Computed values

Crystal & Case & Functional & Remark & Bader charge of the attacked Si [e] & Bader charge of the leaving O [e] & Bader charge of the molecule's S [e] & Bader charge of the transferred H [e] \\
\hline
methyl-terminated OSG (SiCOH) with Me/Si ≈ 0.67 (Si$_{27}$C$_{18}$O$_{45}$H$_{54}$ cell) & reaction Si-O + H2S → Si-SH + H-O of one molecule with one Si-O bond, in the product structure for one 1.63 Å bond of the attacked SiO4 unit, selected for low transition-state energy, the leaving O bridging 2 Si at an angle of 126° & r2SCAN+rVV10 & the glass is a bond-switching model & 3.13 & -1.46 & -0.69 & 0.64 \\